First-principles data

DFT-PBEsol gives the band of the Ge-H stretch of GeH2 bonded to two Si (the lower in wavenumber of 2 such; one mode per cell) at the reacting site before the step Cl* + H* → HCl(g) (with one atom from each of two neighbouring top atoms that aren't dimerised (GeH-Cl and GeH-H); each site atom also has an outer H) on Si(001)-2×1 with all other surface sites capped by H (slab model with a cell area of 2.4 nm²) a harmonic normal-mode frequency of 2006 cm-1.

ωB97X-D3(BJ) gives gaseous Ge(SiH3)2⁻ (doublet, anion of: bis(silyl)germanium) a Ge–Si distance (center to ligand) of 2.392 Å and a Si-Ge-Si bond angle of 87 deg.

ωB97M-V without VV10//ωB97X-D3(BJ) gives gaseous SiF3(dmp) (name: (3-dimethylaminopropyl)trifluorosilane) (remark: not checked against measurements) a mean electronic polarisability at zero frequency of 13.5 Å³.

r2SCAN+rVV10//rev-vdW-DF2 predicts that TiCpCl2 adsorbed on Si-terminated C49-TiSi2(021) (axes a < c < b) (remark: the same calculation in rev-vdW-DF2 missed its lab check; the surface itself rearranges) has a formation energy (reference phases: Ti(s), CH4(g), HCl(g), H2(g)) of 0.57 eV.

rev-vdW-DF2 on r2SCAN+rVV10 geometries predicts that the reaction Si-O + H2 → Si-H + H-O of one molecule with one Si-O bond in amorphous Si28B6P4O75 (BPSG, 3 B : 2 P : 14 Si) (one site chosen for a low-lying TS, d(Si–O) = 1.61 Å, ∠Si–O–Si = 149°, 4 O on the attacked Si, 2 Si on the leaving O) (remark: not checked against measurements; the glass is a bond-switching model) has an energy of the pre-reaction complex relative to the gas-phase molecule and the bare glass of 0.18 eV.

HSE06 on r2SCAN geometries predicts that an H atom (neighbours Ga at 1.70 Å (which has 3 O), Ga at 1.75 Å (2 O); nearest O at 2.72 and 2.80 Å) at an O vacancy holding one H (charge 0; as H on metal; the missing O was bonded to 2 Ga and 1 Zn; nearest metals Ga at 1.6 Å, Ga at 1.9 Å, Zn at 2.5 Å, Zn at 3.0 Å and Zn at 3.3 Å) in gallium zinc oxide (amorphous, 1 Ga per 1 Zn) (remark: a learned potential made the glass; this form is never the stable one in HSE06) has a s-channel spin population in the atom's projector augmented-wave sphere of 0.029 electrons.

DFT (LDA) gives perovskite SrTiO3 with 1 La for Sr and 1 Al for Ti in 8 formula units (one quasi-random cell, stress-free, space group P1, pseudocubic axes a ≤ b ≤ c, single domain at 0 K and fixed strain) (remark: the same calculation in r2SCAN+rVV10 missed its lab check; the cell is polar, so this may be a frozen ferroelectric's response; omits the quantum motion that keeps real SrTiO3 non-polar) a smallest eigenvalue of the static dielectric tensor of 141, a median eigenvalue of the static permittivity tensor ε_s of 167 and a largest principal zero-frequency dielectric constant of 278.

r2SCAN+rVV10 gives polar o-ZrO2 with 6.25% of the cations replaced by Ge ((111) film, -1% biaxial strain, Zr30Ge2O64 SQS cell, single domain, axis 1 = long axis, axis 3 ∥ P (fluorite reference)) (remark: not checked against measurements) a C11 of 333 GPa, a C22 of 374 GPa, a C33 of 380 GPa, a C23 of 131 GPa, a C13 of 107 GPa and a C12 of 131 GPa.